Simulation summary

Crystal & Space group & System & Theory & Remark & Result \\
\hline
YB12 & Fm-3m & - & PBEsol+SOC & - & density of states within about 0.4 eV of the Fermi energy 0.076 states/eV per atom \\
As$_{4}$BIn$_{5}$P$_{2}$ & P4mm & - & DFT-HSE06 & doubtful & density of states within about 0.4 eV of the Fermi energy 0.298 states/eV per atom \\
Ni$_{12}$Si$_{7}$Zr$_{2}$ & P$\bar{3}$ & -2.4% isotropic strain within the (11$\bar{2}$0) plane & HSEsol & - & density of states within about 0.4 eV of the Fermi energy 0.346 states/eV per atom \\
FO$_{4}$PW & C2/c & +2% isotropic strain within the (001) plane & DFT-r2SCAN & - & density of states within about 0.4 eV of the Fermi energy 0.690 states/eV per atom; energy difference ΔE with respect to the unstrained lattice 3.685 meV per atom; average in-plane stress (tensile positive) 2.534 GPa \\
Cu$_{3}$In$_{4}$Ni$_{5}$ & P3m1 & pressure: 4 GPa & DFT (LDA) & - & density of states within about 0.4 eV of the Fermi energy 0.549 states/eV per atom \\
Al$_{6}$Co$_{5}$ & Immm & - & r²SCAN-L & - & density of states within about 0.4 eV of the Fermi energy 0.437 states/eV per atom \\
PuAl3 & Pm-3m & +4.5% biaxial strain in the (001) plane & DFT-HSE06 & doubtful: the cells may be in different spin or electronic states, so their differences needn't come from the stated change & density of states within about 0.4 eV of the Fermi energy 0.329 states/eV per atom \\
C$_{20}$H$_{20}$F$_{6}$O$_{4}$PS$_{12}$ & P$\bar{1}$ & pressure: 0.5 GPa & PBEsol+D3 & - & density of states within about 0.4 eV of the Fermi energy 0.067 states/eV per atom \\
AlIn2Sb3 & Imm2 & - & optPBE-vdW & - & density of states within about 0.4 eV of the Fermi energy 0.366 states/eV per atom \\
Mg3HfTi2Ag6 & Cmmm & -1% uniaxial strain along [100] & HISS & - & density of states within about 0.4 eV of the Fermi energy 0.391 states/eV per atom; degree of spin polarisation around E$_{F}$ 6.95 %; largest local spin magnetic moment μ$_{spin}$ 1.294 μB \\
AgAl$_{3}$InRu$_{2}$ & Amm2 & - & DFT (LDA) & - & density of states within about 0.4 eV of the Fermi energy 0.437 states/eV per atom \\
AgS$_{4}$Zn$_{2}$ & Fd$\bar{3}$m & same cell size and shape as Co$_{2}$AgS$_{4}$ & DFT-PBEsol & - & density of states within about 0.4 eV of the Fermi energy 0.650 states/eV per atom \\